First-principles data

crystal; symmetry; functional; remark; formation energy from the elements [eV per atom]; observed
Ti2NbSi2; P4/mbm; r²SCAN+SOC; -; -0.80; -
BeZnPb2As4; I-4; DFT (PBEsol); -; 0.01; -
LaBiO2I2; P4mm; r²SCAN+D3(BJ); -; -2.19; -
CoTlSi; P2_1/m; MACE-MPA-0 (machine-learned potential); -; 0.01; -
Cs3Li3P2; R-3m; r²SCAN+D3(BJ)-ATM; -; -0.57; -
Sr2AlNbO6; P4/mmm; DFT (PBEsol); -; -3.09; -
ZrSnPtS4Se2; Cm; SCAN+rVV10; -; -0.87; -
Mg3HgZn2Te6; P3m1; DFT (PBEsol); -; -0.55; -
Mg3BeSe2Te2; R3m; rSCAN; doubtful: it includes the strain energy of another functional's geometry; -1.07; -
VNbGe4; C2/m; HSE06 hybrid DFT; -; -0.21; -
RhPt3; Pmmm; DFT-LDA; -; -0.01; -
PdGeTe4; P2/m; rVV10; doubtful: it relaxed to a cell whose proportions differ from the given one's by over 8%; -0.09; -
Zr3TiV4Ge4; I4mm; DFT-LDA; doubtful: it includes the strain energy of another functional's geometry; -0.68; -
NaIrSSe; R3m; MS2; doubtful: it includes the strain energy of another functional's geometry; -0.61; -
AgIr2Cu; P4/mmm; DFT (PBEsol); -; 0.44; -
Ba3ZnO4; Cmmm; DFT (PBEsol); -; -2.08; -
kiddcreekite Cu6SnWS8; -; r²SCAN+SOC; -; -0.51; -
SrBr2; Pnma; r2SCAN meta-GGA; -; -2.54; SrBr2 (P4/n): formation enthalpy = -716.4 kJ/mol (298 K)
Sc3GaO; P6_3/mmc; r2SCAN meta-GGA; -; -1.61; -
AgCu2AsTe4; I-42m; r2SCAN meta-GGA; -; -0.05; -
CuCdScS3; Cm; HSE06 hybrid DFT; -; -1.15; -
Hg3SbS4; P-43m; DFT (PBEsol); -; -0.01; -
Sr2ZrAlO6; Fm-3m; r2SCAN meta-GGA; -; -3.21; -
Sc2CaSnO6; R3; r2SCAN meta-GGA; -; -3.13; -
CdIn2SiO6; R3; WC; doubtful: it includes the strain energy of another functional's geometry; -1.79; -
CuNb2Sb3; P-4m2; DFT-LDA; -; -0.17; -
PbNb2O6; C2/m; DFT (PBEsol); -; -2.42; -
NaS2F2; C2/m; DFT (PBEsol); -; -1.31; -
Ba2HgTe2F2; P-4m2; LAK; doubtful: it includes the strain energy of another functional's geometry; -2.41; -
TiCo4Pt; F-43m; SCAN+rVV10; doubtful; -0.36; -
NbPd2Pt; P4/mmm; MACE-MPA-0 (machine-learned potential); -; -0.38; -
cubic double perovskite Sr2MnTeO6; -; HSE06 hybrid DFT; not the ground state; -2.15; -